| Formula | Space group | Functional | Result |
|---|---|---|---|
| theta-TaN | P-6m2 | DFT (r2SCAN) | tantalum electric field gradient (V_zz) 4.26 ×10²¹ V/m²; η of the EFG at Ta 0.00; magnitude of e²qQ/h at the Ta site 326 MHz; position of the highest-frequency peak in the tantalum NQR spectrum 69.9 MHz; nitrogen electric field gradient (V_zz) 0.10 ×10²¹ V/m²; η of the EFG at N 0.00 |
| monoclinic AlAu2CuZn | P21/m, monoclinic | DFT (r2SCAN) | L* value 85; redness (a*) 2; CIELAB b* 1; CIELAB chroma 2 |
| NbNiRuZn | F-43m | DFT (r2SCAN) | ΔH_f -0.2 eV/atom |
| monoclinic Ra4CmIr3O12 | C2/m, monoclinic | DFT (r2SCAN) | Ra-6d N(E_F) per eV per Ra atom 0.045; Cm 6d PDOS at E_F (states/eV/Cm atom) 0.040; Cm 5f PDOS at E_F (states/eV/Cm atom) 0.37; Ir-5d N(E_F) per eV per Ir atom 0.94; O-2p N(E_F) per eV per O atom 0.20 |
| trigonal CrP2V | P-3m1, trigonal | DFT (r2SCAN) | ΔH_f -0.7 eV/atom |
| hexagonal Ba2Sb3Sr3 | P63/mcm, hexagonal | r²SCAN+rVV10 | Sr magnetic moment 0.05 Bohr magnetons |
| orthorhombic La5O12Y3 | I212121, orthorhombic | r²SCAN shifted to the HSE06 gap | refractive index extrapolated to infinite wavelength 1.93; high-frequency relative permittivity 3.72; n(589 nm) 1.96; zero-frequency electronic birefringence Δn(0) 0.004; double refraction for 589 nm light 0.004; Abbe value 38 |
| Ba3Zn2Al2 | Pbcm | DFT (r2SCAN) | saturation magnetisation μ_0M_s 0.015 T; spin polarization at the Fermi level -19 % |
| PdPt6Sb2 | Immm | DFT (r2SCAN) | electronic density of states N(E_F) with SO coupling 0.59 per eV per atom |
| triclinic Cl2F2Np | P-1, triclinic | r²SCAN+rVV10 | volume 22 Å^3/atom |
| Mg2HfPt9 | P4/mmm | DFT (r2SCAN) | G 95.1 GPa; Young's modulus E 249 GPa; lateral contraction ratio ν 0.31; crystal density 17.8 g/cm3; bulk modulus of elasticity 219 GPa; universal anisotropy 0.37 |
| ScIr2Ga2 | P4/mbm | DFT (r2SCAN) | ΔH_f -0.7 eV/atom |
| monoclinic BPt5Y2 | Cm, monoclinic | DFT (r2SCAN) | ε′(633 nm) -0.73; Im(ε) at 633 nm 20 |
| rhombohedral O12Rb2W3Zr | R-3m, rhombohedral | DFT (r2SCAN) | r2SCAN band gap without spin-orbit coupling 3.00 eV |
| AuCrO4 | P21/m | r²SCAN+U | chromium electric field gradient (V_zz) 2.34 ×10²¹ V/m²; η of the EFG at Cr 0.87; magnitude of e²qQ/h at the Cr site 8.50 MHz; position of the highest-frequency peak in the chromium NQR spectrum 4.76 MHz |
| tetragonal Ir3La2P4Rh | P-4m2, tetragonal | DFT (r2SCAN) | lanthanum electric field gradient (V_zz) 1.28 ×10²¹ V/m²; η of the EFG at La 0.48; magnitude of e²qQ/h at the La site 6.38 MHz; position of the highest-frequency peak in the lanthanum NQR spectrum 1.34 MHz; rhodium electric field gradient (V_zz) -5.38 ×10²¹ V/m²; η of the EFG at Rh 0.00 |
| tetragonal F6LiMgSc | P42nm, tetragonal | DFT (r2SCAN) | ΔH_f -3.9 eV/atom |
| tetragonal AgAlPd6 | P4/mmm, tetragonal | DFT (r2SCAN) | ΔH_f -0.3 eV/atom |
| Ni2PdPt6 | C2/m | DFT (r2SCAN) | closest Ni–Pt contact distance 2.58 Å; closest Pd–Pt contact distance 2.70 Å |
| tetragonal AlMn6Si | P4/mmm, tetragonal | DFT (r2SCAN) | ε′(633 nm) 5.7; Im(ε) at 633 nm 22 |
| orthorhombic Mg4N2S | Cmcm, orthorhombic | DFT (r2SCAN) | nitrogen electric field gradient (V_zz) -1.22 ×10²¹ V/m²; η of the EFG at N 0.68; magnitude of e²qQ/h at the N site 0.603 MHz; position of the highest-frequency peak in the nitrogen NQR spectrum 0.555 MHz; sulfur electric field gradient (V_zz) -3.50 ×10²¹ V/m²; η of the EFG at S 0.05 |
| orthorhombic InK2Na3O4 | Pnnm, orthorhombic | DFT (r2SCAN) | average Bader charge of K 0.81 e; average Bader charge of Na 0.84 e; average Bader charge of In 1.65 e; average Bader charge of O -1.45 e |
| triclinic Mg2O18Ru7 | P-1, triclinic | DFT (r2SCAN) | Ru-4d N(E_F) per eV per Ru atom 0.33; O-2p N(E_F) per eV per O atom 0.064 |
| tetragonal As2CaIrRh | I-4m2, tetragonal | DFT (r2SCAN) | ε_2^inter(3 eV) 13; ε_2^inter(5 eV) 7.6 |